DFT results

According to r²SCAN, an O atom (bonded to 1 Ga and 3 Zn; 3.54 Å from the defect) at an O vacancy holding two H (charge +2; as one H on metal and a hydroxyl; the missing O was bonded to 1 Ga and 3 Zn; nearest metals Ga at 1.7 Å, Zn at 2.3 Å, Zn at 2.8 Å, Zn at 3.0 Å and Zn at 3.4 Å) in amorphous Ga-Zn mixed oxide with a molar Ga-to-Zn ratio of 1:2 (remark: such values missed their lab check; a learned potential made the glass) has a C_Q (e²qQ/h) of ¹⁷O of -2.90 MHz and a η (EFG) of 0.41. According to r²SCAN, an O atom (of a hydroxyl; neighbours Zn at 1.94 Å (which has 5 O), In at 2.19 Å (4 O), Ga at 2.32 Å (5 O); H at 0.988 Å; 0.99 Å from the defect) at interstitial H (charge -1; as a hydroxyl; nearest metals Zn at 2.4 Å, Zn at 2.4 Å, Ga at 2.6 Å, In at 2.7 Å and Ga at 3.0 Å) in a-InGaZnO (In:Ga:Zn = 1:3:6) (remark: such values missed their lab check; a learned potential made the glass; metals trap two of the electrons, and in HSE06 such forms are almost never as stable as charge +1; includes a lasting rearrangement of the glass) has a C_Q (e²qQ/h) of ¹⁷O of -4.98 MHz and a η (EFG) of 0.16. At the r2SCAN with semicore states level, an O atom (bonded to 1 In, 1 Ga and 1 Zn at 1.85 to 2.08 Å) in a-InGaZnO (In:Ga:Zn = 1:1:2) (pristine, quenched model 7) (remark: such values missed their lab check; a learned potential made the glass) shows a C_Q (e²qQ/h) of ¹⁷O of 3.98 MHz. According to HSE06 on r2SCAN geometries, an O atom (bonded to 1 In and 2 Ga; 2.30 Å from the defect) at an O vacancy holding one H (charge -1; as H on metal; the missing O was bonded to 2 In and 2 Ga; nearest metals Ga at 1.9 Å, In at 2.1 Å, In at 2.2 Å, Ga at 2.3 Å and Ga at 3.6 Å) in amorphous In-Ga oxide (In:Ga = 1:1) (remark: such values missed their lab check; a learned potential made the glass; metals trap two of the electrons, and in HSE06 such forms are almost never as stable as charge +1) has a C_Q (e²qQ/h) of ¹⁷O of 5.29 MHz. At the r²SCAN level, an O atom (bonded to 3 In; to 4 In without the defect; 3.48 Å from the defect) at an O vacancy holding one H (charge -1; as H on metal; the missing O was bonded to 2 In and 1 Zn; nearest metals In at 1.4 Å, In at 2.0 Å, Zn at 3.1 Å, Zn at 3.2 Å and In at 3.7 Å) in amorphous In-Zn mixed oxide with a molar In-to-Zn ratio of 2:1 (remark: such values missed their lab check; a learned potential made the glass; metals trap two of the electrons, and in HSE06 such forms are almost never as stable as charge +1; includes a lasting rearrangement of the glass) shows a C_Q (e²qQ/h) of ¹⁷O of 5.20 MHz and a η (EFG) of 0.50. According to r2SCAN with semicore states, an O atom (bonded to 2 In, 1 Ga and 1 Zn at 1.88 to 2.26 Å) in a-InGaZnO (In:Ga:Zn = 2:3:1) (pristine, quenched model 6) (remark: such values missed their lab check; a learned potential made the glass) has a C_Q (e²qQ/h) of ¹⁷O of -1.62 MHz. At the r²SCAN level, an O atom (bonded to 3 Ga; 3.68 Å from the defect) at interstitial H (charge +1; as a hydroxyl; nearest metals Ga at 2.4 Å, Ga at 2.5 Å, In at 2.5 Å, Ga at 2.7 Å and Ga at 3.3 Å) in amorphous In-Ga mixed oxide with a molar In-to-Ga ratio of 1:5 (remark: such values missed their lab check; a learned potential made the glass) shows a C_Q (e²qQ/h) of ¹⁷O of 6.86 MHz and a η (EFG) of 0.27. According to r²SCAN, an O atom (bonded to 2 In and 2 Ga; 2.51 Å from the defect) at an O vacancy (charge +2; the missing O was bonded to 1 In, 2 Ga and 1 Zn; nearest metals In at 2.3 Å, Zn at 2.4 Å, Ga at 2.6 Å, Ga at 2.7 Å and Ga at 3.1 Å) in amorphous In-Ga-Zn oxide (In:Ga:Zn = 3:2:1) (remark: such values missed their lab check; a learned potential made the glass) has a C_Q (e²qQ/h) of ¹⁷O of -1.69 MHz and a η (EFG) of 0.39. At the r2SCAN with semicore states level, an O atom (bonded to 1 Ga and 2 Zn at 1.81 to 2.00 Å) in amorphous Ga-Zn mixed oxide with a molar Ga-to-Zn ratio of 1:1 (pristine, quenched model 6) (remark: such values missed their lab check; a learned potential made the glass) shows a C_Q (e²qQ/h) of ¹⁷O of -2.65 MHz. At the r²SCAN level, an O atom (bonded to 1 Ga and 2 Zn; 1.69 Å from the defect) at interstitial H (charge -1; as a hydroxyl; nearest metals Zn at 2.3 Å, Zn at 2.4 Å, Zn at 2.6 Å, Ga at 2.6 Å and Zn at 2.6 Å) in amorphous Ga-Zn mixed oxide with a molar Ga-to-Zn ratio of 1:5 (remark: such values missed their lab check; a learned potential made the glass; metals trap two of the electrons, and in HSE06 such forms are almost never as stable as charge +1; includes a lasting rearrangement of the glass) shows a C_Q (e²qQ/h) of ¹⁷O of 3.88 MHz and a η (EFG) of 0.31. At the r²SCAN level, an O atom (neighbours Ga at 1.80 Å (which has 4 O), Ga at 1.86 Å (5 O), In at 2.33 Å (6 O); 2.6 Å from the defect) at an O vacancy (charge 0; the missing O was bonded to 3 Ga; nearest metals Ga at 1.6 Å, Ga at 2.0 Å, Ga at 2.1 Å, In at 3.3 Å and Ga at 3.4 Å) in amorphous In-Ga mixed oxide with a molar In-to-Ga ratio of 1:2 (remark: such values missed their lab check; a learned potential made the glass; includes a lasting rearrangement of the glass) shows a C_Q (e²qQ/h) of ¹⁷O of -6.92 MHz and a η (EFG) of 0.59. According to HSE06 on r2SCAN geometries, an O atom (bonded to 1 In and 3 Zn; 2.36 Å from the defect) at interstitial H (charge -1; as H on metal; nearest metals Zn at 1.6 Å, Zn at 1.9 Å, In at 2.2 Å, Zn at 3.0 Å and Zn at 3.1 Å) in amorphous In-Zn mixed oxide with a molar In-to-Zn ratio of 1:3 (remark: such values missed their lab check; a learned potential made the glass; usually not the lowest form at this charge) has a C_Q (e²qQ/h) of ¹⁷O of 2.62 MHz. At the HSE06 on r2SCAN geometries level, an O atom (bonded to 3 In and 1 Ga; 3.07 Å from the defect) at an O vacancy (charge 0; the missing O was bonded to 2 In and 1 Ga; nearest metals Ga at 1.6 Å, In at 1.9 Å, In at 2.6 Å, Ga at 3.1 Å and In at 3.6 Å) in amorphous In-Ga mixed oxide with a molar In-to-Ga ratio of 2:1 (remark: such values missed their lab check; a learned potential made the glass) shows a C_Q (e²qQ/h) of ¹⁷O of 4.60 MHz. According to LAK on r2SCAN geometries, an O atom (bonded to 2 In and 1 Zn at 1.86 to 2.15 Å) in a-InGaZnO (In:Ga:Zn = 4:1:1) (pristine, quenched model 6) (remark: such values missed their lab check; a learned potential made the glass) has a C_Q (e²qQ/h) of ¹⁷O of 4.23 MHz. According to r2SCAN with semicore states, an O atom (bonded to 1 In and 3 Zn at 1.97 to 2.16 Å) (the higher in coupling of 2 such) in amorphous In-Zn mixed oxide with a molar In-to-Zn ratio of 1:2 (pristine, quenched model 4) (remark: such values missed their lab check; a learned potential made the glass) has a C_Q (e²qQ/h) of ¹⁷O of -2.43 MHz. According to r²SCAN, an O atom (bonded to 1 In and 2 Ga; 3.75 Å from the defect) at interstitial H (charge -1; as H on metal; nearest metals Zn at 1.7 Å, Zn at 1.7 Å, Ga at 2.6 Å, Ga at 3.1 Å and In at 3.3 Å) in a-InGaZnO (In:Ga:Zn = 1:4:1) (remark: such values missed their lab check; a learned potential made the glass; usually not the lowest form at this charge) has a C_Q (e²qQ/h) of ¹⁷O of 5.23 MHz and a η (EFG) of 0.11.